First-principles data

Q: What does HISS give for arsenic substituting for hafnium in monoclinic HfO₂ (P2₁/c) (net spin 0 μB at charge -3 and 1 μB at charge -4) (remark: one charge is never the lowest (negative U); the same atoms are lower as another defect; a lower electronic state was found; it has rearranged away from the named sites; such values missed their lab check)?
A: The energy released on relaxing charge state -3 from the equilibrium geometry of charge state -4 to its own is 3.13 eV.

Q: What does HISS give for silicon substituting for zirconium in monoclinic ZrO₂ (net spin 0 μB at charge 0 and 1 μB at charge -1, in a metastable form at charge -1) (remark: from an extrapolated curve; such values missed their lab check)?
A: The energy released on relaxing charge state -1 from the equilibrium geometry of charge state 0 to its own is 0.81 eV and the dimensionless Huang–Rhys coupling constant S for the defect relaxing in charge state -1 from its charge 0 geometry is 17.

Q: What does HISS give for a rhodium interstitial defect in GaN (net spin 1 μB at charge 0 and 0 μB at charge -1, in a metastable form at charge 0) (remark: such values missed their lab check)?
A: The energy released on relaxing charge state 0 from the equilibrium geometry of charge state -1 to its own is 0.64 eV, the dimensionless Huang–Rhys coupling constant S for the defect relaxing in charge state 0 from its charge -1 geometry is 30, the effective vibrational energy ħΩ of the charge 0 state along the 0/-1 configuration coordinate is 17 meV, the energy released on relaxing charge state -1 from the equilibrium geometry of charge state 0 to its own is 0.88 eV, the dimensionless Huang–Rhys coupling constant S for the defect relaxing in charge state -1 from its charge 0 geometry is 40 and the effective vibrational energy ħΩ of the charge -1 state along the 0/-1 configuration coordinate is 19 meV.

Task: estimate the HSE06 result for a tin-vacancy complex in Si (net spin 2 μB at charge 0 and 1 μB at charge -1) (remark: it has rearranged away from the named sites; the spin is unsure; such values missed their lab check).
Answer: energy released on relaxing charge state 0 from the equilibrium geometry of charge state -1 to its own 0.05 eV, dimensionless Huang–Rhys coupling constant S for the defect relaxing in charge state 0 from its charge -1 geometry 2.0, effective vibrational energy ħΩ of the charge 0 state along the 0/-1 configuration coordinate 25 meV, energy released on relaxing charge state -1 from the equilibrium geometry of charge state 0 to its own 0.05 eV, dimensionless Huang–Rhys coupling constant S for the defect relaxing in charge state -1 from its charge 0 geometry 2.0 and effective vibrational energy ħΩ of the charge -1 state along the 0/-1 configuration coordinate 25 meV

Task: estimate the DD-r2SCAN result for a gold interstitial defect in beta-Si₃N₄ (net spin 1 μB at charge 0 and 0 μB at charge -1) (remark: such values missed their lab check).
Answer: energy released on relaxing charge state 0 from the equilibrium geometry of charge state -1 to its own 0.87 eV, dimensionless Huang–Rhys coupling constant S for the defect relaxing in charge state 0 from its charge -1 geometry 13, effective vibrational energy ħΩ of the charge 0 state along the 0/-1 configuration coordinate 59 meV, energy released on relaxing charge state -1 from the equilibrium geometry of charge state 0 to its own 0.89 eV, dimensionless Huang–Rhys coupling constant S for the defect relaxing in charge state -1 from its charge 0 geometry 13 and effective vibrational energy ħΩ of the charge -1 state along the 0/-1 configuration coordinate 60 meV

Task: estimate the HISS result for rhenium substituting for silicon in 4H-SiC (on the quasi-cubic site of Si, net spin 1 μB at charge +2 and 2 μB at charge +1) (remark: such values missed their lab check).
Answer: energy released on relaxing charge state +2 from the equilibrium geometry of charge state +1 to its own 0.37 eV, dimensionless Huang–Rhys coupling constant S for the defect relaxing in charge state +2 from its charge +1 geometry 4.2, effective vibrational energy ħΩ of the charge +2 state along the +2/+1 configuration coordinate 81 meV, energy released on relaxing charge state +1 from the equilibrium geometry of charge state +2 to its own 0.38 eV, dimensionless Huang–Rhys coupling constant S for the defect relaxing in charge state +1 from its charge +2 geometry 4.3 and effective vibrational energy ħΩ of the charge +1 state along the +2/+1 configuration coordinate 81 meV

Q: What does HISS give for a missing silicon atom in Si₂N₂O (Cmc2₁) (net spin 0 μB at charge 0 and 1 μB at charge -1, in a metastable form at charge -1) (remark: one charge is never the lowest (negative U); such values missed their lab check)?
A: The energy released on relaxing charge state 0 from the equilibrium geometry of charge state -1 to its own is 1.26 eV, the dimensionless Huang–Rhys coupling constant S for the defect relaxing in charge state 0 from its charge -1 geometry is 15, the effective vibrational energy ħΩ of the charge 0 state along the 0/-1 configuration coordinate is 75 meV, the energy released on relaxing charge state -1 from the equilibrium geometry of charge state 0 to its own is 1.26 eV, the dimensionless Huang–Rhys coupling constant S for the defect relaxing in charge state -1 from its charge 0 geometry is 16 and the effective vibrational energy ħΩ of the charge -1 state along the 0/-1 configuration coordinate is 73 meV.

Q: What does HISS give for a vacancy of Ge in diamond-cubic Ge (Fd-3m) (net spin 0 μB at charge 0 and 1 μB at charge -1) (remark: the spin is unsure; such values missed their lab check)?
A: The energy released on relaxing charge state 0 from the equilibrium geometry of charge state -1 to its own is 0.08 eV, the dimensionless Huang–Rhys coupling constant S for the defect relaxing in charge state 0 from its charge -1 geometry is 8.6, the effective vibrational energy ħΩ of the charge 0 state along the 0/-1 configuration coordinate is 10 meV, the energy released on relaxing charge state -1 from the equilibrium geometry of charge state 0 to its own is 0.11 eV, the dimensionless Huang–Rhys coupling constant S for the defect relaxing in charge state -1 from its charge 0 geometry is 10 and the effective vibrational energy ħΩ of the charge -1 state along the 0/-1 configuration coordinate is 11 meV.

Task: estimate the HISS result for a missing oxygen atom complexed with aluminum substituting for zinc in InGaZnO₄ (P2/m) (with its cations ordered, on the O site with 3 In + 1 Zn neighbours at a mean 2.12 Å, net spin 0 μB at charge +3 and 1 μB at charge +2) (remark: one charge is never the lowest (negative U); the pair isn't bound at some charges; from an extrapolated curve; such values missed their lab check).
Answer: energy released on relaxing charge state +2 from the equilibrium geometry of charge state +3 to its own 0.89 eV and dimensionless Huang–Rhys coupling constant S for the defect relaxing in charge state +2 from its charge +3 geometry 32

Q: What does r2SCAN give for a vacancy of Al in α-Al2O3 (R-3c) (net spin 1 μB at charge -2 and 0 μB at charge -3) (remark: less sure for a partly filled level; such values missed their lab check)?
A: The energy released on relaxing charge state -2 from the equilibrium geometry of charge state -3 to its own is 0.55 eV, the dimensionless Huang–Rhys coupling constant S for the defect relaxing in charge state -2 from its charge -3 geometry is 6.2, the effective vibrational energy ħΩ of the charge -2 state along the -2/-3 configuration coordinate is 62 meV, the energy released on relaxing charge state -3 from the equilibrium geometry of charge state -2 to its own is 0.59 eV, the dimensionless Huang–Rhys coupling constant S for the defect relaxing in charge state -3 from its charge -2 geometry is 6.5 and the effective vibrational energy ħΩ of the charge -3 state along the -2/-3 configuration coordinate is 67 meV.

Task: estimate the DD-r2SCAN result for silicon substituting for nitrogen in AlN (net spin 2 μB at charge +3 and 3 μB at charge +2) (remark: one charge is never the lowest (negative U); the spin is unsure; such values missed their lab check).
Answer: energy released on relaxing charge state +3 from the equilibrium geometry of charge state +2 to its own 1.64 eV and energy released on relaxing charge state +2 from the equilibrium geometry of charge state +3 to its own 2.35 eV

Q: What does DD-r2SCAN give for a fluorine interstitial defect complexed with a missing silicon atom in zinc-blende SiGe (F4̄3m) (an ordered alloy, net spin 1 μB at charge 0 and 2 μB at charge -1) (remark: the same atoms are lower as another defect; the spin is unsure; such values missed their lab check)?
A: The energy released on relaxing charge state 0 from the equilibrium geometry of charge state -1 to its own is 0.10 eV, the dimensionless Huang–Rhys coupling constant S for the defect relaxing in charge state 0 from its charge -1 geometry is 7.4, the effective vibrational energy ħΩ of the charge 0 state along the 0/-1 configuration coordinate is 13 meV, the energy released on relaxing charge state -1 from the equilibrium geometry of charge state 0 to its own is 0.12 eV, the dimensionless Huang–Rhys coupling constant S for the defect relaxing in charge state -1 from its charge 0 geometry is 9.1 and the effective vibrational energy ħΩ of the charge -1 state along the 0/-1 configuration coordinate is 13 meV.

Task: estimate the r2SCAN result for arsenic substituting for oxygen in monoclinic Ga₂O₃ (on the O site with 4 Ga neighbours at a mean 2.01 Å, net spin 0 μB at charge +3 and 1 μB at charge +2, in a metastable form at charge +2) (remark: it has rearranged away from the named sites; one charge is never the lowest (negative U); such values missed their lab check).
Answer: energy released on relaxing charge state +3 from the equilibrium geometry of charge state +2 to its own 1.72 eV, dimensionless Huang–Rhys coupling constant S for the defect relaxing in charge state +3 from its charge +2 geometry 49, effective vibrational energy ħΩ of the charge +3 state along the +3/+2 configuration coordinate 31 meV and effective vibrational energy ħΩ of the charge +2 state along the +3/+2 configuration coordinate 31 meV

Task: estimate the HISS result for an iron interstitial defect in low quartz (SiO₂) (net spin 3 μB at charge -1 and 2 μB at charge -2, in a metastable form at charge -2) (remark: from an extrapolated curve; such values missed their lab check).
Answer: energy released on relaxing charge state -2 from the equilibrium geometry of charge state -1 to its own 3.03 eV

Task: estimate the r2SCAN result for Pt on Ga's site in CuAu-I ordered InGaAs2 (P-4m2) (net spin 1 μB at charge 0 and 0 μB at charge -1) (remark: one charge would lose its carrier to a band; such values missed their lab check).
Answer: energy released on relaxing charge state 0 from the equilibrium geometry of charge state -1 to its own 0.13 eV, dimensionless Huang–Rhys coupling constant S for the defect relaxing in charge state 0 from its charge -1 geometry 13, effective vibrational energy ħΩ of the charge 0 state along the 0/-1 configuration coordinate 9 meV, energy released on relaxing charge state -1 from the equilibrium geometry of charge state 0 to its own 0.12 eV, dimensionless Huang–Rhys coupling constant S for the defect relaxing in charge state -1 from its charge 0 geometry 13 and effective vibrational energy ħΩ of the charge -1 state along the 0/-1 configuration coordinate 8 meV

Q: What does DD-r2SCAN give for beryllium at a substitutional site in diamond (C) (net spin 2 μB at charge 0 and 1 μB at charge -1) (remark: the spin is unsure; such values missed their lab check)?
A: The energy released on relaxing charge state 0 from the equilibrium geometry of charge state -1 to its own is 0.28 eV, the dimensionless Huang–Rhys coupling constant S for the defect relaxing in charge state 0 from its charge -1 geometry is 2.6, the effective vibrational energy ħΩ of the charge 0 state along the 0/-1 configuration coordinate is 106 meV, the energy released on relaxing charge state -1 from the equilibrium geometry of charge state 0 to its own is 0.26 eV, the dimensionless Huang–Rhys coupling constant S for the defect relaxing in charge state -1 from its charge 0 geometry is 2.1 and the effective vibrational energy ħΩ of the charge -1 state along the 0/-1 configuration coordinate is 123 meV.

Q: What does DD-RSH-CAM give for interstitial C in zinc-blende GaSb (F-43m) (remark: an unsure finite-size correction; a lower state may be missing; not converged with the cell's size; unreliable, as a larger cell changes the relaxation energy greatly; this method missed its lab check on levels)?
A: The Franck–Condon relaxation energy on hole trapping by the -1 charge state is 0.81 eV and the average vibrational quantum for hole capture by a center of charge -1 is 16 meV.

Q: What does HISS give for scandium substituting for indium in bixbyite In₂O₃ (on the In site with 6 O neighbours at a mean 2.19 Å, net spin 1 μB at charge +1 and 0 μB at charge 0) (remark: from an extrapolated curve; such values missed their lab check)?
A: The energy released on relaxing charge state +1 from the equilibrium geometry of charge state 0 to its own is 1.09 eV and the dimensionless Huang–Rhys coupling constant S for the defect relaxing in charge state +1 from its charge 0 geometry is 34.

Q: What does HSE06 give for interstitial Ir in zinc-blende GaAs (F-43m) (net spin 1 μB at charge 0 and 0 μB at charge -1) (remark: such values missed their lab check)?
A: The energy released on relaxing charge state 0 from the equilibrium geometry of charge state -1 to its own is 0.20 eV, the dimensionless Huang–Rhys coupling constant S for the defect relaxing in charge state 0 from its charge -1 geometry is 19, the effective vibrational energy ħΩ of the charge 0 state along the 0/-1 configuration coordinate is 10 meV, the energy released on relaxing charge state -1 from the equilibrium geometry of charge state 0 to its own is 0.28 eV, the dimensionless Huang–Rhys coupling constant S for the defect relaxing in charge state -1 from its charge 0 geometry is 24 and the effective vibrational energy ħΩ of the charge -1 state along the 0/-1 configuration coordinate is 11 meV.